Calculated properties

TaNbCo6Al4 [I4/mmm, No. 139], (001) in-plane biaxial strain of -1.5% by DFT-PBEsol → average DOS within approximately ±0.4 eV of the Fermi level 0.547 states/eV per atom, strain energy 6.281 meV per atom, mean in-plane stress σ∥ (positive = tensile) -5.672 GPa
BeRu3Ti4 [Im-3m, No. 229] by DFT-PBEsol → average DOS within approximately ±0.4 eV of the Fermi level 0.384 states/eV per atom, polycrystalline shear modulus in the Voigt-Reuss-Hill approximation 106.5 GPa, Hill Young's modulus EH 272.8 GPa, frequency of the highest optical mode at Γ in the computed cell 452.8 1/cm, energy of mixing ΔE_mix (reference states: BeTi and RuTi, both in space group Pm-3m) 25.62 meV per atom, Hill-averaged Poisson ratio 0.281
NiBiTe [P3m1, No. 156] by DFT (LDA) → average DOS within approximately ±0.4 eV of the Fermi level 0.483 states/eV per atom
Sr2Cu3O5 [Cmmm, No. 65] by WC → average DOS within approximately ±0.4 eV of the Fermi level 0.269 states/eV per atom
Mg3VO4 [Cmmm] by DFT-PBEsol (remark: not the ground state) → average DOS within approximately ±0.4 eV of the Fermi level 0.076 states/eV per atom, spin polarization P close to the Fermi level 40.06 %, polycrystalline shear modulus in the Voigt-Reuss-Hill approximation 103.2 GPa, Hill Young's modulus EH 251.1 GPa, largest single-site spin moment (m_max) 2.297 Bohr magnetons, Hill-averaged Poisson ratio 0.216
MnCoPtNi [P-1] by DFT-PBEsol → average DOS within approximately ±0.4 eV of the Fermi level 1.256 states/eV per atom, spin polarization P close to the Fermi level 24.82 %, largest single-site spin moment (m_max) 2.879 Bohr magnetons
TiZr3Pd2 [P4mm, No. 99] by r2SCAN+SOC → average DOS within approximately ±0.4 eV of the Fermi level 0.722 states/eV per atom
VRh3 [Pm-3m] by DFT-PBEsol → average DOS within approximately ±0.4 eV of the Fermi level 0.732 states/eV per atom, frequency of the highest optical mode at Γ in the computed cell 291.6 1/cm
Ti6Mn3TlCd2 [Cmmm] by DFT-PBEsol → average DOS within approximately ±0.4 eV of the Fermi level 0.732 states/eV per atom, polycrystalline shear modulus in the Voigt-Reuss-Hill approximation 54.63 GPa, Hill Young's modulus EH 144.6 GPa, Hill-averaged Poisson ratio 0.323, longitudinal sound velocity vl (polycrystalline) 5.163 km/s, polycrystalline transverse sound velocity 2.640 km/s
SnSiGe3 [C2/m, No. 12] by DFT-PBEsol → average DOS within approximately ±0.4 eV of the Fermi level 0.067 states/eV per atom, frequency of the highest optical mode at Γ in the computed cell 438.0 1/cm, energy of mixing ΔE_mix (reference states: SnSi4 and SnGe4, both in space group C2/m) 1.680 meV per atom
TaWIr10 [C2/m, No. 12] by DFT-r2SCAN → average DOS within approximately ±0.4 eV of the Fermi level 0.593 states/eV per atom
CuPb2As3 [Cc, No. 9], (010) in-plane biaxial strain of +3% by HISS+SOC → average DOS within approximately ±0.4 eV of the Fermi level 0.126 states/eV per atom
W3Co [Pm-3n, No. 223] by HSE12s → average DOS within approximately ±0.4 eV of the Fermi level 0.390 states/eV per atom, spin polarization P close to the Fermi level -4.55 %, largest single-site spin moment (m_max) 2.610 Bohr magnetons
Co3Pt6Cu2Ni [C2/m, No. 12] by HSE12 → average DOS within approximately ±0.4 eV of the Fermi level 0.322 states/eV per atom, spin polarization P close to the Fermi level -19.04 %, largest single-site spin moment (m_max) 2.432 Bohr magnetons
In3PtSn8 [Pm-3m] by DFT-PBEsol (remark: doubtful) → average DOS within approximately ±0.4 eV of the Fermi level 0.379 states/eV per atom
TiVC [I41md, No. 109] by DFT-PBEsol → average DOS within approximately ±0.4 eV of the Fermi level 0.722 states/eV per atom, polycrystalline shear modulus in the Voigt-Reuss-Hill approximation 77.41 GPa, Hill Young's modulus EH 203.1 GPa, elastic stiffness constant C11 290.9 GPa, elastic stiffness constant C12 105.9 GPa, elastic stiffness constant C13 157.6 GPa
NbTe2 [P63/mmc] by rVV10 → average DOS within approximately ±0.4 eV of the Fermi level 0.697 states/eV per atom
Nb3W2 [Fmmm, No. 69] by DFT-r2SCAN → average DOS within approximately ±0.4 eV of the Fermi level 0.868 states/eV per atom, frequency of the highest optical mode at Γ in the computed cell 247.7 1/cm
Na4Ni3Pd3 [Cm] by SOGGA → average DOS within approximately ±0.4 eV of the Fermi level 1.089 states/eV per atom, spin polarization P close to the Fermi level -43.05 %, largest single-site spin moment (m_max) 0.547 Bohr magnetons, energy of mixing ΔE_mix (reference states: Na2Pd3 and Na2Ni3, both in space group Immm) -7.923 meV per atom
SnPbS4 [I422, No. 97] by SOGGA → average DOS within approximately ±0.4 eV of the Fermi level 0.063 states/eV per atom
Sc4TiVPd6 [C2/m, No. 12] by DFT-r2SCAN (remark: doubtful) → average DOS within approximately ±0.4 eV of the Fermi level 0.729 states/eV per atom, spin polarization P close to the Fermi level 4.55 %, frequency of the highest optical mode at Γ in the computed cell 247.7 1/cm, largest single-site spin moment (m_max) 2.688 Bohr magnetons
TiV2Rh9 [P-3m1] by DFT-HSE06 → average DOS within approximately ±0.4 eV of the Fermi level 0.424 states/eV per atom
V3Mo2 [Fmmm, No. 69] by DFT-HSE06 → average DOS within approximately ±0.4 eV of the Fermi level 0.841 states/eV per atom, frequency of the highest optical mode at Γ in the computed cell 308.2 1/cm
Sn2S3Te [C2/m, No. 12] by r2SCAN+D3(BJ) → average DOS within approximately ±0.4 eV of the Fermi level 0.096 states/eV per atom, frequency of the highest optical mode at Γ in the computed cell 317.3 1/cm
AlB6N4P3 [R3m, No. 160], (0001) in-plane biaxial strain of -1.5% by SCAN → average DOS within approximately ±0.4 eV of the Fermi level 0.038 states/eV per atom
TaVNb2W2C6 [Amm2, No. 38] by DFT-HSE06 → average DOS within approximately ±0.4 eV of the Fermi level 0.369 states/eV per atom, frequency of the highest optical mode at Γ in the computed cell 695.4 1/cm
Sc3SiC [Pm-3m, No. 221] by MS-B86bl → average DOS within approximately ±0.4 eV of the Fermi level 0.442 states/eV per atom
Ti2TaAl9 [Fmmm, No. 69] by DFT-HSE06 → average DOS within approximately ±0.4 eV of the Fermi level 0.267 states/eV per atom
TaNbNi [Ima2, No. 46] by DFT-r2SCAN → average DOS within approximately ±0.4 eV of the Fermi level 0.915 states/eV per atom, frequency of the highest optical mode at Γ in the computed cell 333.8 1/cm, energy of mixing ΔE_mix (reference states: Ta2Ni and Nb2Ni, both in space group I4/mcm) 2.448 meV per atom
Au2SbTe [Cm, No. 8] by DFT-r2SCAN → average DOS within approximately ±0.4 eV of the Fermi level 0.423 states/eV per atom
TaNi2 [Fd-3m, No. 227] by DFT-r2SCAN → average DOS within approximately ±0.4 eV of the Fermi level 1.202 states/eV per atom, frequency of the highest optical mode at Γ in the computed cell 401.8 1/cm
ZrRu6P4 [P-6m2, No. 187] by MS-B86bl → average DOS within approximately ±0.4 eV of the Fermi level 0.351 states/eV per atom